First-principles data

Formula, Symmetry, Theory, Remark, Result
triclinic LaZr₉O₂₀, P1, DFT-r2SCAN, -, electron m* at 6° relative to [11̄0] 5.3 m_e; electron m* at 13° relative to [111] 21 m_e; electron m* at 4° relative to [111̄] 34 m_e
tetragonal MgAl₂Se₄, I4̄, DFT-HSE06, -, "calculated smallest direct band-gap energy E_g,dir 3.78 eV; calculated band gap in the presence of spin-orbit coupling 3.65 eV; calculated direct band gap with SOC 3.65 eV"
Ni3GaSn5, C2/m, DFT-r2SCAN, -, V_zz(Ga) -14.6 ×10²¹ V/m²; electric field gradient asymmetry η at the gallium nucleus 0.88; magnitude of e²qQ/h at the Ga site 60.5 MHz; max. NQR freq. (Ga) 34.0 MHz
rhombohedral LaMg₃P₃, R3̄, r2SCAN + SOC, -, VB spin splitting 0.00 meV; spin-splitting coefficient α_VB 0.00 eV Å; SOC-induced conduction-band spin splitting 0.00 meV; linear spin-splitting coefficient of the conduction band 0.00 eV Å
tetragonal Cu₃Al, I4/mmm, DFT-r2SCAN, -, g(E_F) 0.30 per eV per atom
hexagonal Mn₂AlC, P6₃/mmc, DFT-r2SCAN, -, maximum integrated spin magnetization within an atomic sphere 2.34 μ_B; mean spin splitting ⟨ΔE_s⟩ of the filled bands (topmost 1 eV) 0.033 eV; avg. spin splitting (CBM to CBM + 1 eV) 0.016 eV; highest degree of spin polarisation of an electric current 0.0 %; ΔE (lowest non-altermagnetic order minus lowest altermagnetic order) 18 meV per magnetic atom
YbHAt, P4/nmm, r2SCAN+rVV10, -, 5d orbital population per Yb atom (occupied states) 1.6; Yb 5d-band center vs. VBM (occupied states) -5.29 eV; 4f orbital population per Yb atom (occupied states) 13.9; Yb 4f-band center vs. VBM (occupied states) -0.10 eV; 1s orbital population per H atom (occupied states) 1.1; H 1s-band center vs. VBM (occupied states) -5.25 eV
trigonal Ti₈Al₄CO₃, P3̄m1, DFT-r2SCAN, -, imaginary dielectric function ε_2 (interband only) at 0.5 eV 54; imaginary dielectric function ε_2 (interband only) at 0.75 eV 36; imaginary dielectric function ε_2 (interband only) at 1 eV 30; imaginary dielectric function ε_2 (interband only) at 1.25 eV 32; imaginary dielectric function ε_2 (interband only) at 1.5 eV 23; imaginary dielectric function ε_2 (interband only) at 2 eV 23
rhombohedral TiAgB, R3m, DFT-r2SCAN, "metallic, and in good metals electrons carry most of the heat", K/G 1.92; compressional wave velocity 5.78 km/s; transverse elastic wave velocity v_t 3.21 km/s; average sound speed v_avg 3.57 km/s; θ_Debye 451 K; minimum lattice thermal conductivity κ_min 1.2 W/(m·K)
monoclinic Ba₂CuAu₆In, C2/m, DFT-r2SCAN, -, average volume per atom 25.6 A^3/atom
hexagonal NiPdP, P6̄2m, DFT-r2SCAN, -, average atomic basin volume of nickel from Bader analysis 10.0 Å³; average atomic basin volume of palladium from Bader analysis 14.2 Å³; average atomic basin volume of phosphorus from Bader analysis 13.1 Å³
tetragonal Y₂AuZn₄Al₃, P4̄m2, DFT-r2SCAN, -, spectral width of the hyperbolic regime 0.00 eV; average interband ε₂ between 800 and 2500 nm 29
Zr6Rh5Pt, Immm, DFT-r2SCAN, -, imaginary dielectric function ε_2 (interband only) at 0.5 eV 135; imaginary dielectric function ε_2 (interband only) at 0.75 eV 54; imaginary dielectric function ε_2 (interband only) at 1 eV 31; imaginary dielectric function ε_2 (interband only) at 1.25 eV 22; imaginary dielectric function ε_2 (interband only) at 1.5 eV 17; imaginary dielectric function ε_2 (interband only) at 2 eV 9.9
triclinic K₂Bi₂O₅, P1, r2SCAN shifted to the HSE06 gap, -, refractive index at 589 nm nearly normal to the ab plane 1.91; real part of the refractive index at 589 nm with the electric field 16° off the b axis 2.03; refractive index at 589 nm in a direction 42° from the a axis 2.04
ZnGeAsP, Cc, DFT-r2SCAN, -, C44 63.9 GPa; C55 64.0 GPa; C66 35.0 GPa; C15 -0.5 GPa; C25 0.9 GPa; C35 -0.6 GPa
orthorhombic CsBi₃Se₅, Pnma, DFT-HSE06, -, "calculated smallest direct band-gap energy E_g,dir 1.62 eV; calculated band gap in the presence of spin-orbit coupling 0.89 eV; calculated direct band gap with SOC 0.99 eV"